Q: What does r²SCAN+rVV10 give for an orthorhombic (Pca2_1) ZrO2(001) ferroelectric capacitor with W(110) electrodes at zero bias (10 cation planes thick, bcc W strained to fit the film, abrupt single-domain model, polarization counted from cubic fluorite, at the interface that the polarization points away from) (remark: not checked against measurements)?
A: The distance from the film's outermost cations to the electrode's first plane is 2.80 Å, the buckling of the electrode's first plane is 0.24 Å, the Bader charge of the nearer half of the electrode is 3.12 e/nm², the mean Bader charge of the film's outermost O is -1.26 e and the greatest height of the film's O beyond its outermost cations is 1.41 Å.

Q: What does r²SCAN+rVV10 give for a shorted capacitor of polar (Pca21) Hf0.5Zr0.5O2 (001) on Ti-ended TiN(111) and under RuAl(110) (8 cation planes thick, ordered alloy, rock-salt TiN and CsCl-type RuAl strained to fit the film, abrupt single-domain model, polarization counted from cubic fluorite, polarized toward the top interface, at the interface that the polarization points away from) (remark: not checked against measurements)?
A: The distance from the film's outermost cations to the electrode's first plane is 2.80 Å, the buckling of the electrode's first plane is 0.15 Å, the Bader charge of the nearer half of the electrode is 6.24 e/nm², the mean Bader charge of the film's outermost O is -1.40 e and the greatest height of the film's O beyond its outermost cations is 1.70 Å.

Q: What does r²SCAN+rVV10 give for a shorted capacitor of polar (Pca21) Hf0.5Zr0.5O2 (001) between W(110) electrodes (8 cation planes thick, ordered alloy, bcc W strained to fit the film, abrupt single-domain model, polarization counted from cubic fluorite, with Pt in place of the metal of the electrode's first plane at its top interface, polarized away from the top interface, at the interface that the polarization points away from) (remark: not checked against measurements; an electrode reconstructed)?
A: The distance from the film's outermost cations to the electrode's first plane is 3.17 Å, the buckling of the electrode's first plane is 0.07 Å, the Bader charge of the nearer half of the electrode is 1.12 e/nm², the mean Bader charge of the film's outermost O is -1.18 e and the greatest height of the film's O beyond its outermost cations is 1.21 Å.

Task: estimate the r²SCAN+rVV10 result for the Ir(001)/P4mm-PbZr0.5Ti0.5O3(001)/Ir(001) junction in short circuit (16 cation planes thick, ending in (Zr,Ti)O2 below and PbO above, ordered alloy, fcc Ir strained to fit the film, abrupt single-domain model, polarized toward the top interface, at the interface that the polarization points away from) (remark: not checked against measurements).
Answer: distance from the film's outermost cations to the electrode's first plane 2.35 Å, buckling of the electrode's first plane 0.00 Å, Bader charge of the nearer half of the electrode 1.77 e/nm², mean Bader charge of the film's outermost O -1.14 e and greatest height of the film's O beyond its outermost cations 0.32 Å